Crystal & Symmetry & Method & Plasma energy of the free electrons [eV] \\
\hline
La$_{2}$Ag$_{2}$NiO$_{4}$ & #123 & r²SCAN, from the optical spectrum & 3.21 \\
β-PdCu & - & r²SCAN, from the optical spectrum & 6.04 \\
Tm$_{3}$S$_{4}$ & #65 & r²SCAN+rVV10, from the optical spectrum & 3.97 \\